DFT (LDA) gives MnNbS4 (space group P2/m) (fixed NbWS4 cell) an electronic DOS in a window of about ±0.2 eV centered on the Fermi energy of 0.469 states/eV per atom, a spin polarisation of the electronic states near the Fermi level of -41.40 % and a highest spin magnetic moment among all atomic sites of 1.866 Bohr magnetons. DFT-r2SCAN gives TiMoTaC3 (space group P3m1) (under an applied pressure of 8 GPa) a mean atomic volume of 10.3 Å³ per atom. DFT-r2SCAN gives Co4CuIn3 (space group P3m1) a D_calc of 8.598 g/cm³, an average nearest-neighbor distance of 2.571 Å, a cell length a of 2.965 Å, a lattice parameter c of 16.33 Å and an average of the 12 shortest interatomic distances from the Co site of 2.793 Å. LAK predicts that Li2SnGeS4 (space group Cm) has an electron band mass of 0.59 m_e.